{"compound": "OH-covered SiO₂ (0001) surface (α-quartz model) with 9.7 silanediol-type hydroxyls per nm², counted as OH", "system": "etch step (*O)2Si(OH)2 + HF(g) + HF(g) → (*O)2SiF(OH) + HF(g) + H2O(g) (HF replacing OH, with a second HF as the proton's relay), 1.44 nm² surface cell", "method": "r2SCAN+rVV10", "remark": "this method missed its lab check on barriers", "forward activation barrier starting from the adsorbed reactant [eV]": 0.79}